First-principles data

r²SCAN+rVV10, from the Fermi surface run on Bi3Sb6Te [#160] finished: ⟨ħω_p⟩ = 4.67 eV